Computed values

Calculations on the sublimation 1/2 Ga2(C12H26N2O2)2(Me)2(s) → GaC13H29N2O2(g) (C12H26N2O2 has SMILES CN(C)CCN(CC(C)(C)[O-])CC(C)(C)[O-]) (molecular crystal, space group P21/c, 2 formula units per primitive cell, hypothetical packing copied from the Al analogue) with r²SCAN-D4//rev-vdW-DF2 (remark: the same calculation in rev-vdW-DF2 missed its lab check on differences between like compounds) yield an E_sub (no ZPE or thermal corrections) of 145.9 kJ mol⁻¹ and a sublimation enthalpy at 298 K from the static energy with a −2RT correction of 141.0 kJ mol⁻¹.
Calculations on the aqueous cleavage of the Si-O bond of SiF-O at a bridgehead of the cage Si(OSiH2O)3SiH (a cluster model of SiO2) by HF (3 further explicit waters, etchant at 1 mol/L, associative path) with r²SCAN-D4/SMD//B3LYP-D4 (remark: this method missed its lab check) yield a maximum Gibbs energy rise from the reactants or any minimum to a later transition state at 25 °C of 53.1 kJ mol⁻¹ and a log10(k_Eyring/s⁻¹) per bond at 25 °C with 1 mol/L etchant of 3.5.
Calculations on the fourth first-order saddle point for rupture of the Si-N bond of the SiF3-NHSi(CH3)3 cluster (a model of SiCN) by HF in aqueous solution (3 further explicit waters, etchant at 1 mol/L, associative path; at this point: Si-N breaks and H transfer) with ωB97M-V/SMD//B3LYP-D4 yield a Wiberg bond order between the central Si and the leaving N of 0.04, an intrinsic atomic orbital partial charge on the central silicon atom of 2.05 e and an intrinsic atomic orbital (IAO) charge of the departing nitrogen of -1.01 e.
Calculations on Si(111), with one H on each top Si atom, after adsorbing 3.5 HCl per nm² (1.15 nm² cell) with r²SCAN+rVV10 (remark: a rebuilt layer, which a real surface needn't reach; this method missed its lab check on level shifts) yield a vacuum-referenced VBM of the slab's upper half of -5.42 eV and an E_CBM − E_vac for the slab's top half of -4.01 eV.
Calculations on a 5-atom Re cluster on monolayer WS2 (lowest heaped or upright form) with r²SCAN+rVV10 yield a d_min(Re-Re) in the cluster of 2.24 Å, a minimum distance to surface S atoms of 2.25 Å, a net atomic charge summed over the cluster, Bader method of 1.37 e, a total Hirshfeld spin moment of the cluster of 0.7 μ_B and an E_adh, frozen free-cluster reference (positive = bound) of 6.03 eV.
Calculations on an unsupported (101) nanosheet comprising 6 cationic layers of t-ZrO2 (P42/nmc) (indexed on a 3.6 × 3.6 × 5.2 Å cell, with 2 H2O taken up on each face, doped with 1 Ge for Zr per 45 Å² cell, dopants in the outermost cation layer) with LDA on r²SCAN+rVV10 geometries (remark: not checked against measurements; sensitive to the arrangement of H) yield a vacuum-level offset of the doped film minus that of the undoped film (dopant-side face relative to the opposite face) of 0.34 eV.
Calculations on an In atom (neighbours O at 2.11, 2.18, 2.21, 2.21, 2.22 and 2.53 Å; nearest metal Zn at 2.91 Å; 3.64 Å from the defect) at an O vacancy with one H 3.6 Å away (charge 0; as H on metal; the missing O was bonded to 2 In and 2 Zn; the metals nearest to the vacant site are In at 1.9 Å, In at 2.2 Å, Zn at 2.3 Å, Zn at 2.5 Å and In at 3.5 Å) in a-InGaZnO (In:Ga:Zn = 1:1:4) with HSE06 on r²SCAN geometries (remark: not checked against measurements; a learned potential made the glass; it may ionize in a larger cell; this method's Ga and In couplings were 30 to 70% too small in two measured radicals; the isotropic part lacks core polarization; this form is never the stable one in HSE06) yield a ¹¹⁵In isotropic hyperfine coupling constant of 39.2 MHz, a weakest principal hyperfine coupling to the indium-115 nucleus of 37.9 MHz, a principal value of A(¹¹⁵In) with the second-largest magnitude of 38.2 MHz and a largest-magnitude eigenvalue of the In-115 hyperfine matrix of 41.5 MHz.
Calculations on the etch step F2(g) → 2 F (near the surface, with no covalent bond to it), with none of the surface's bonds parted, where those two aren't free atoms, but lie 2.0 Å apart as the molecule's anion (the first reaction of F2 near the C-C back bond of (*C)2(*CH)CH) on diamond(100)-2×1 with two H per surface dimer, one on each atom (1.01 nm^2 surface supercell) with r²SCAN+rVV10 (remark: not checked against measurements; the gas has taken charge in one state, which semilocal DFT tends to put too low) yield an E(product) − E(separated reactants) of -0.59 eV.
Calculations on the reaction Cu(P(CH3)3)(acac)* → Cu(acac)* + P(CH3)3* on Al-terminated θ-CuAl2(001) precovered with 5.5 CH3 per nm² (1.83 nm² cell, acac: acetylacetonate) with harmonic transition-state theory on optB88-vdW//rev-vdW-DF2 (remark: the same calculation in rev-vdW-DF2 missed its lab check on clean surfaces' barriers; the surface itself rearranges; the layer rearranges into a higher form than its reference, and a lower one may exist; it may split as it lands; the saddle has no imaginary mode on a rigid slab; may be too fast, as any rise to the separated fragments isn't counted; further bonds break past the saddle) yield a base-10 logarithm of the forward reaction rate constant in s⁻¹ at 200 °C of -5.6, a base-10 logarithm of the forward reaction rate constant in s⁻¹ at 300 °C of -2.6 and a base-10 logarithm of the forward reaction rate constant in s⁻¹ at 400 °C of -0.5.
With transition-state theory with Eckart tunneling on CCSD(T)//ωB97X-D3(BJ), we obtain for the gas-phase protolysis BCl(CH3)2 + HCl → BCl2CH3 + CH4 (remark: the same calculation in ωB97M-V missed its lab check on rates) a log₁₀ of the rate coefficient in cm³ molecule⁻¹ s⁻¹ at 100 °C in the high-pressure limit of -29.5, a log₁₀ of the rate coefficient in cm³ molecule⁻¹ s⁻¹ at 200 °C in the high-pressure limit of -26.1, a log₁₀ of the rate coefficient in cm³ molecule⁻¹ s⁻¹ at 300 °C in the high-pressure limit of -23.9 and a log₁₀ of the rate coefficient in cm³ molecule⁻¹ s⁻¹ at 400 °C in the high-pressure limit of -22.3.
Calculations on an O atom (neighbours Ga at 1.89 Å (which has 4 O), Ga at 1.93 Å (4 O), In at 2.17 Å (5 O), In at 2.56 Å (5 O); 1.69 Å from the defect) at an O vacancy (charge +2; the missing O was bonded to 3 In and 1 Ga; nearest metals In at 2.1 Å, Ga at 2.1 Å, In at 2.4 Å, In at 2.7 Å and Ga at 3.1 Å) in amorphous indium gallium oxide with an atomic In:Ga ratio of 2:1 with r²SCAN with a full core hole (remark: such values missed their lab check; a learned potential made the glass) yield an E_onset(with defect) − E_onset(without defect) for the same atom's O K-edge absorption of 0.55 eV and a shift of the intensity-weighted mean energy of the O K-edge absorption vs. the same atom with the defect absent of -0.14 eV.
Calculations on the band of the O-H stretch of OH bonded to Si (mixed with the O-H stretch of weakly hydrogen-bonded OH bonded to Si; one mode per cell) at the reacting site after the step O-SiMe3* + AlMe3 → O-AlMe2* + SiMe4 (earlier: SiMe3(NMe2) binds at O-H and loses NMe2 as HNMe2) on low-cristobalite SiO2(101) (single-silanol coverage: 4.9 nm⁻²) (supercell cross-section 1.6 nm²) with PBEsol (remark: not checked against measurements; the product may have lower forms; rough, from few k-points) yield a sum of the two in-plane components of the infrared intensity per cell of 86 km/mol.
Calculations on the reaction I(g) → I(surface) on Rh(111) + 12.1 I/nm² (adsorbed on the bare surface) (0.75 nm^2 surface supercell) with rev-vdW-DF2//r²SCAN+rVV10 (remark: r2SCAN+rVV10 missed its lab check; a rebuilt layer, which a real surface needn't reach; r2SCAN+rVV10's magnetism here may be an artefact) yield an average reaction energy from zero to this coverage of -2.21 eV.
With LAK on r²SCAN geometries, we obtain for an O atom (bonded to 1 Ga and 2 Zn; 3.79 Å from the defect) at interstitial H (charge -1; as H on metal; nearest metals Ga at 1.5 Å, Ga at 2.7 Å, Ga at 2.8 Å, Ga at 3.2 Å and Zn at 3.3 Å) in amorphous InGaZnO4 of low density (5.53 g/cm³) (remark: such values missed their lab check; a learned potential made the glass; usually not the lowest form at this charge; includes a lasting rearrangement of the glass) a ¹⁷O quadrupolar coupling constant C_Q of 4.90 MHz.
Calculations on an orthorhombic (Pca2_1) Hf0.5Zr0.5O2(111) ferroelectric capacitor with Ru(0001) electrodes at zero bias (6 cation planes thick, ordered alloy, hcp Ru strained to fit the film, abrupt single-domain model, polarization counted from cubic fluorite, with Zr in place of all the outermost cations at its top interface, at the bottom electrode) with PBEsol with a finer k-mesh on r²SCAN+rVV10 geometries (remark: the same calculation in r2SCAN+rVV10 missed its lab check; includes any change in the interface's bonding) yield an electron barrier with polarization pointing away from the electrode minus that with it pointing toward the electrode of -0.17 eV.
With r²SCAN+rVV10, we obtain for the band of the rock of CH3 bonded to Si (mixed with the bend of OH bonded to two Al; the highest in wavenumber of 3 such; 3 modes per cell) at the reacting site before the step O-SiMe3* + ZnEt2 → O-ZnEt* + SiMe3Et (earlier: SiMe3(NMe2) binds at O-H and loses NMe2 as HNMe2) on hydroxylated α-Al2O3(0001) surface with 15.3 bridging OH groups per nm² (supercell cross-section 1.4 nm²) a relative contribution of the named vibration to the band of 51 %.
With G0W0@ωB97X-D3(BJ)//ωB97X-D3(BJ), we obtain for gaseous Ag(PMe3) (name: (trimethylphosphine)silver) (remark: not checked against measurements) a binding energy of occupied level 1, counted from the highest, with levels of like energy grouped of 5.1 eV, a binding energy of occupied level 2, counted from the highest, with levels of like energy grouped of 9.0 eV, a binding energy of occupied level 3, counted from the highest, with levels of like energy grouped of 9.3 eV, a binding energy of occupied level 4, counted from the highest, with levels of like energy grouped of 10.9 eV, a binding energy of occupied level 5, counted from the highest, with levels of like energy grouped of 11.6 eV and a binding energy of occupied level 6, counted from the highest, with levels of like energy grouped of 11.9 eV.
With r²SCAN+rVV10, we obtain for a single Ni adatom on the Mg(0001) surface (remark: this method missed its lab check on metal adatoms; the adatom is metastable, as it's lower once it enters or rearranges the surface) an Ead, free-atom reference (negative for exothermic adsorption) of -2.881 eV.
With LDA on r²SCAN+rVV10 geometries, we obtain for an unsupported (100)-oriented slab of 6 cation layers from the P42/mnm body-centred tetragonal polymorph of ZnO (2×1 slab with H2O adsorbed on both sides, 4 per 36 Å² on each, indexed to a 5.5 × 5.5 × 3.3 Å cell) (remark: not checked against measurements; some molecules are loosely bound and turn easily; sensitive to the arrangement of H) an absolute vacuum-level difference between the two surfaces of 0.00 eV.
Calculations on HfCp(NMe2)3 adsorbed on bare β-Si3N4(0001) (coverage 0.67 per nm², reacted: split into HfC11H22N3 (on N and Si) and H (on N), 1 C-H bond opened) with rev-vdW-DF2//r²SCAN+rVV10 (remark: not checked against measurements; the surface is metastable, as it has a lower form; other products may be lower) yield an adsorption energy with surface reaction, referenced to the gas-phase molecule (exothermic negative) of -5.69 eV.
Calculations on isolated Ni(ads) on biaxially strained Cu(111) (ε = −1.5%, compressive) with r²SCAN+rVV10 (remark: not checked against measurements; functionals disagree on its spin) yield a minimum activation energy for surface diffusion by hopping of 0.047 eV.
With r²SCAN+rVV10, we obtain for an N atom (in a molecule with no bond to the surface; bonded to 2 C and Si) of intact adsorbed trimethyl(pyrrolidino)silane on ruthenium (0001) bearing a complete H adlayer in the fcc positions (adsorbate coverage of 0.99 per nm²) a bonded N–C distance of 1.47 Å, a bonded N–Si distance of 1.75 Å and a height relative to the topmost heavy atom of the surface before adsorption of 3.8 Å.
Calculations on a suspended 0.81 nm diameter [010]-oriented nanowire of Ni2Si (space group Pnma, orthorhombic) (18 atoms per unit cell, composition Ni12Si6) with PBEsol on rescaled r²SCAN geometries (remark: not checked against measurements; partly reconstructed from the ideal cut) yield an excess energy with respect to bulk at 0 K of 0.802 eV/atom and a (E − E_bulk)/A at 0 K (A the nominal surface area) of 2.46 J/m^2.
With detailed balance with unit sticking on rev-vdW-DF2, we obtain for AlCp adsorbed on Al/Cu-terminated η2-CuAl(001) (axes b < c < a) (remark: this method missed its lab check on binding energies) a log10(k_des/s⁻¹) at 200 °C of 2.5, a log10(k_des/s⁻¹) at 300 °C of 4.7 and a log10(k_des/s⁻¹) at 400 °C of 6.3.